We ran r2SCAN meta-GGA on delafossite copper indium oxide and found that its theoretical direct gap E_g,dir is 1.156 eV.
When LaPt4Si (space group #65) is calculated with DFT (PBEsol), the electronic density of states near the Fermi level (within about 0.2 eV) is 0.445 states/eV per atom.
We ran HSE06 hybrid DFT on Cs2KYBr6 (space group #123) (ordered, space group P4/mmm, 67% unlike pairs) and found that its relative energy E_rel (reference: Fm-3m ordering) is 47.14 meV atom⁻¹.
When CdGe4Se5 (space group I4/mmm) is calculated with DFT (PBEsol), the lowest Γ-point phonon frequency excluding acoustic modes (imaginary reported as negative) is -69.64 cm⁻¹.